Calculated properties

- amorphous HfO2 with no terminating surface groups, reaction RuCp2 → Ru(C5H5)* + C5H5* (RuCp2 = bis(cyclopentadienyl)ruthenium), 1.19 nm² supercell, gas pressure 10 Pa: transition-state theory on HSE06-D3(BJ)//r2SCAN+rVV10 (remark: r2SCAN+rVV10 missed its lab check on sticking probabilities; an approximate top, which may be no true saddle; one patch of a glass that a learned potential made) Arrhenius activation energy at 250 °C, relative to the adsorbed state 1.71 eV, common logarithm of the forward reaction rate coefficient (per second, from the adsorbed state) at 250 °C -3.5, log10 of the reverse rate constant in s⁻¹ at 250 °C -0.5, log10 of the one-way (forward) rate per site in s⁻¹ at 250 °C, with no reverse reaction -4.7